First-principles data

initially bare Si(111), with adatoms and rest atoms (2×2), after adsorbing 2.6 F per nm², 1.53 nm² cell by r²SCAN+rVV10 (remark: a rebuilt layer, which a real surface needn't reach) -> number of cleaved back bonds in the supercell 6
Nb substituting for N in free-standing single-layer h-BN by r²SCAN+rVV10 (remark: the same atoms are lower as another defect; depends on the cell's size; a lower bound, as the guest's own compounds aren't counted; not checked against measurements) -> formation energy at q = 0 under boron-rich conditions with body-centered cubic niobium as the Nb source 8.20 eV, formation energy at q = 0 under nitrogen-rich conditions with body-centered cubic niobium as the Nb source 10.89 eV
hydroxylated α-Al2O3(0001), with 15.3 bridging OH per nm², band of the bend of OH bonded to two Al and Hf (the higher in wavenumber of 2 such; 2 modes per cell) at the reacting site after the step O-H* + HfBr4 → O-HfBr3* + HBr, 1.4 nm² cell by PBEsol (remark: not checked against measurements; the product may have lower forms; rough, from few k-points) -> IR intensity per cell summed over both in-plane directions 260 km/mol
amorphous In-Ga oxide (In:Ga = 1:5), Ga atom (with a share of the trapped electrons; neighbours O at 1.88, 1.91 and 1.93 Å; nearest metal In at 2.66 Å; 1.38 Å from the defect) at an O vacancy (charge 0; the missing O was bonded to 1 In and 2 Ga; nearest metals Ga at 1.4 Å, In at 2.0 Å, Ga at 2.7 Å, Ga at 2.9 Å and Ga at 3.3 Å) by r²SCAN ΔSCF (remark: not checked against measurements; a learned potential made the glass) -> Ga 2p chemical shift in binding energy, referenced to the average of all Ga sites in the defect-free film -0.50 eV
TiB2 (titanium diboride) (space group P6/mmm), structure type AlB2, tensile axis ∥ [2-1-10], other σij = 0 by PBEsol (remark: past the first instability in r2SCAN) -> true stress in tension at 20% strain 73.8 GPa, true stress in tension at 22.5% strain 76.2 GPa, true stress in tension at 25% strain 77.6 GPa, true stress in tension at 27.5% strain 78.0 GPa, true stress in tension at 30% strain 77.4 GPa, true stress in tension at 32.5% strain 76.2 GPa
amorphous ternary oxide containing indium and gallium in a mole ratio of 1 to 1, metal with a share of the trapped electrons at interstitial H (charge -1; with two electrons trapped on metals) by HSE06 ΔSCF on r²SCAN geometries (remark: not checked against measurements; a learned potential made the glass; without the cell's charged background, about 0.2 eV higher per unit of positive charge; some sites may ionize in a larger cell; some sites aren't minima in HSE06; most sites include a lasting rearrangement of the glass; most sites are probably less stable than at charge +1) -> In 3d core-level shift (CLS) averaged over 47 In sites and referenced to the mean In binding energy in the defect-free film -0.48 eV, ΔEB(In 3d) relative to the In average in the defect-free film (minimum of 47 In sites) -1.12 eV, In 3d core-level binding energy shift relative to the In average in the defect-free film (maximum over 47 sites where the atom is In) 0.09 eV, mean shift in In 3d core-electron binding energy (ΔCEBE) across the 8 sites whose first coordination shell is 3 O, measured from the In average in the defect-free film -0.65 eV, mean shift in In 3d core-electron binding energy (ΔCEBE) across the 26 sites whose first coordination shell is 4 O, measured from the In average in the defect-free film -0.41 eV, mean shift in In 3d core-electron binding energy (ΔCEBE) across the 11 sites whose first coordination shell is 5 O, measured from the In average in the defect-free film -0.50 eV
a-InGaZnO (In:Ga:Zn = 2:3:1), O atom (bonded to 2 Ga and 1 Zn; 3.14 Å from the defect) at an O vacancy (charge +2; the missing O was bonded to 2 In and 2 Ga; nearest metals Ga at 2.4 Å, In at 2.5 Å, Ga at 2.6 Å, In at 2.9 Å and In at 3.6 Å) by r²SCAN (remark: such values missed their lab check; a learned potential made the glass) -> ¹⁷O quadrupolar coupling constant C_Q 7.08 MHz, asymmetry parameter of the nuclear quadrupole interaction 0.37
In2S3 bilayer (α-In2Se3 type) with the upper layer fourfold side up on the lower layer fourfold side down, sliding from AbBcA BaCcB to AbBcA CbAaC, biaxial strain ε = +2%, site order: bottom to top, uppercase = anion by optB86b-vdW (remark: not checked against measurements) -> shear-type domain boundary energy (Frenkel-Kontorova) 0.730 eV/nm, tensile-type domain boundary energy (Frenkel-Kontorova) 1.323 eV/nm, tensile domain wall width (Frenkel-Kontorova model) 5.36 nm